Computed values

According to r2SCAN meta-GGA, NiPtAl2 [P4/mmm] has a DOS at E_F with SOC of 0.41 per eV per atom and a SOC-corrected cohesive energy of 5.03 eV/atom.
At the r2SCAN meta-GGA level, RhAu2Ga8 [C2/m] shows a DOS at E_F with SOC of 0.32 per eV per atom.